Calculated properties

Task: estimate the DFT (r2SCAN) result for zinc metagermanate in #15 (at a temperature of 600 K).
Answer: lattice thermal conductivity (a) 2.1 W/(m K), lattice thermal conductivity (b) 1.9 W/(m K) and lattice thermal conductivity (c) 2.6 W/(m K)

Task: estimate the r²SCAN+rVV10 result for ε-InSe in P-6m2 (at 600 K).
Answer: lattice thermal conductivity (a) 4.8 W/(m K), lattice thermal conductivity (b) 4.8 W/(m K) and lattice thermal conductivity (c) 0.68 W/(m K)